DFT results

Y<sub>3</sub>Sc<sub>2</sub>InN<sub>6</sub> (P3m1) by PET-OMAD-S (machine-learned potential) => lowest ω<sub>opt</sub>(Γ) (< 0 if imaginary) 77.16 1/cm
hexagonal CdS, -1.6% [11-20] uniaxial strain by DFT-PBEsol => ⟨ε<sub>⊥</sub>⟩ 0.573 %
Bi<sub>2</sub>Sb<sub>2</sub>SeTe<sub>5</sub> (Cm), +1.5% [010] uniaxial strain by HSE06@PBE => calculated direct band gap 0.207 eV
Sn2ZnO3 (Cmm2), at 3 GPa by PBE+D3(BJ) (remark: doubtful: the gap is so narrow that the bands may be inverted) => m<sub>e</sub>* 0.41 m_e